Simulation summary

At the DFT-HSE06 level, Tl4TiO4 (I-4) shows a calculated minimum direct energy gap of 3.05 eV.

At the DFT-HSE06 level, Mg2Zn3Sb4O15 (P3c1) shows a calculated minimum direct energy gap of 2.55 eV and a calculated SOC-corrected band gap of 2.55 eV.

At the DFT-HSE06 level, BeGeO3 (R-3c) shows a calculated minimum direct energy gap of 5.23 eV, a calculated SOC-corrected band gap of 5.22 eV, a crystallographic density D_x of 5.22 g/cm3 and a signed distance to the hull of all other phases (positive above) of 153 meV per atom.

At the DFT-HSE06 level, In2IrO6 (P42/mnm) shows a calculated minimum direct energy gap of 1.34 eV.

At the r2SCANh level, Be11PtSe12 (Pmna) shows a calculated minimum direct energy gap of 0.42 eV, a crystallographic density D_x of 4.81 g/cm3 and a signed distance to the hull of all other phases (positive above) of 214 meV per atom.

According to DFT-HSE06, Cu3AuS2 (R-3m) has a calculated minimum direct energy gap of 2.79 eV, a calculated SOC-corrected band gap of 2.58 eV, a crystallographic density D_x of 5.79 g/cm3 and a signed distance to the hull of all other phases (positive above) of 12 meV per atom.

According to DFT-HSE06, ThP2O7 (P212121) has a calculated minimum direct energy gap of 7.25 eV and a calculated SOC-corrected band gap of 7.23 eV.

At the DFT-r2SCAN level, GaF (Fm-3m) shows a calculated minimum direct energy gap of 1.47 eV.

At the DFT-HSE06 level, BaCaAgIO6 (Cm) shows a calculated minimum direct energy gap of 3.88 eV and a crystallographic density D_x of 5.96 g/cm3.

According to DFT-HSE06, rhombohedral MoS2 has a calculated minimum direct energy gap of 2.17 eV.

At the DFT-HSE06 level, calcium ferrite-type MgAl2O4 (Pnma) shows a calculated minimum direct energy gap of 7.19 eV and a crystallographic density D_x of 3.96 g/cm3. In the lab, MgAl2O4 (spinel, Fd-3m) shows a density of 3.6 g/cm³ (296 K).

At the DFT-HSE06 level, InBrCl2 (C2/c) shows a calculated minimum direct energy gap of 4.24 eV and a calculated SOC-corrected band gap of 4.17 eV.

According to DFT-HSE06, K2Cd2AsI3 (P-4m2) has a calculated minimum direct energy gap of 2.07 eV and a calculated SOC-corrected band gap of 1.80 eV.

At the DFT-HSE06 level, Rb2LaThO3N (Pbcm) shows a calculated minimum direct energy gap of 2.90 eV.

At the DFT-HSE06 level, LiSr4B3N6 (Im-3m) shows a calculated minimum direct energy gap of 4.17 eV.

At the r2SCAN+U level, Lu2Ni2O7 (Imma) shows a calculated minimum direct energy gap of 0.86 eV.

According to DFT-HSE06, CuGa3P2Se2 (P-4m2) has a calculated minimum direct energy gap of 1.55 eV, a crystallographic density D_x of 4.81 g/cm3 and a signed distance to the hull of all other phases (positive above) of 9 meV per atom.

At the DFT-r2SCAN level, NiCoO2 (C2/m) shows a calculated minimum direct energy gap of 0.50 eV.

According to DFT-HSE06, CrRhO3 (R32) has a calculated minimum direct energy gap of 3.13 eV, a crystallographic density D_x of 6.72 g/cm3 and a signed distance to the hull of all other phases (positive above) of 18 meV per atom.

At the DFT-HSE06 level, Li4Al2SbTe2I3 (P-4m2) shows a calculated minimum direct energy gap of 2.20 eV.

According to DFT-HSE06, CaPbS2 (Fd-3m) has a calculated minimum direct energy gap of 2.88 eV.

At the DFT-HSE06 level, TlBiO3 (R-3) shows a calculated minimum direct energy gap of 2.14 eV.

According to DFT-HSE06, LiGdAg3Ir3(SO4)8 (P-1) has a calculated minimum direct energy gap of 3.63 eV.

At the DFT-r2SCAN level, Mn2SnN3 (Cmc21) shows a calculated minimum direct energy gap of 0.25 eV.